First-principles data

* hexagonal CuNiO₂ in #194: r2SCAN+U magnitude of CQ(Ni) 1.29 MHz, highest zero-field quadrupole resonance frequency of the Ni nuclei 0.646 MHz, electric field gradient Vzz at O 0.81 ×10²¹ V/m², asymmetry parameter η of the O EFG tensor 0.00, magnitude of CQ(O) 0.500 MHz, highest zero-field quadrupole resonance frequency of the O nuclei 0.150 MHz
* tetragonal Mg₃Ag₂Ga in #123: DFT (r2SCAN) hyperbolic bandwidth 0.00 eV, average interband ε₂ between 800 and 2500 nm 33
* trigonal IrCu₂ in #164: DFT (r2SCAN) average Bader charge of Ir -0.30 e, average Bader charge of Cu 0.15 e
* orthorhombic PbSe₃ in #62: r2SCAN+rVV10 volume-specific absorption cross-section σ_abs/V of a small sphere in H₂O (400–700 nm) 8.6 μm²/μm³, volume-specific absorption cross-section σ_abs/V of a small sphere in H₂O (700–1350 nm) 2.7 μm²/μm³
* orthorhombic Y₆NiRu₅ in #65, 99Ru Mössbauer resonance: DFT (r2SCAN) average isomer shift relative to Ru metal -0.18 mm/s
* triclinic BaAl₂(CO₃)₂(OH)₄·3H₂O in #2: DFT (r2SCAN) Eg (r2SCAN, no SOC) 6.12 eV
* tetragonal Mo₄Zn₅ in #139: DFT (r2SCAN) closest Zn–Zn contact distance 2.63 Å, NN Mo–Zn separation 2.67 Å
* monoclinic CsTl₂CeF₆ in #14: r2SCAN+U size of the spin moment per cerium atom with spin-orbit interaction included 0.92 μ_B, total spin magnetic moment with spin-orbit coupling 0.99 μB per formula unit
* tetragonal K₆PbO₅ in #107: r2SCAN shifted to the HSE06 gap refractive index for 589 nm light polarised normal to the c axis 1.92, c-axis refractive index at 589 nm 1.85
* FeWCl5 in C2/c: r2SCAN+U+rVV10 stiffness matrix element C11 57.0 GPa, stiffness matrix element C12 13.9 GPa, stiffness matrix element C13 9.3 GPa, stiffness matrix element C22 48.5 GPa, stiffness matrix element C23 9.1 GPa, stiffness matrix element C33 27.5 GPa
* monoclinic vanadium oxytrifluoride (VOF₃) in #7: r2SCAN+rVV10 enthalpy of formation -2.9 eV per atom
* orthorhombic MnCo₃ in #59: DFT (r2SCAN) ε2^inter(0.5 eV) 86, ε2^inter(0.75 eV) 44, ε2^inter(1 eV) 32, ε2^inter(1.25 eV) 30, ε2^inter(1.5 eV) 28, ε2^inter(2 eV) 24
* monoclinic ScHfZr₂As₄ in #10: DFT (r2SCAN) enthalpy of formation -1.3 eV per atom
* cubic Ba₂MnTiO₆ in #225: r2SCAN+U B/G ratio 1.48, longitudinal sound velocity vL 7.24 km/s, S-wave velocity VS 4.32 km/s, average speed of sound 4.78 km/s, T_Debye 616 K, κL,min 1.7 W m-1 K-1
* orthorhombic Y₂CuSn in #38: DFT (r2SCAN) electric field gradient Vzz at Cu 2.20 ×10²¹ V/m², asymmetry parameter η of the Cu EFG tensor 0.69, magnitude of CQ(Cu) 11.7 MHz, highest zero-field quadrupole resonance frequency of the Cu nuclei 6.31 MHz, electric field gradient Vzz at Sn -5.00 ×10²¹ V/m², asymmetry parameter η of the Sn EFG tensor 0.37
* monoclinic NaCrV₂O₇ in #5: r2SCAN+U enthalpy of formation -2.4 eV per atom